Crystal  Space group  System  Theory  Remark  Result
AsSe  P63/mmc  under 4.5 GPa pressure  r2SCAN  doubtful: it includes the strain energy of another functional's geometry  enthalpy relative to the Cmc21 structure 299.6 meV/atom
LaY2RhPd2In3  Amm2  -  mBEEF  -  volume 22.3 Å³/atom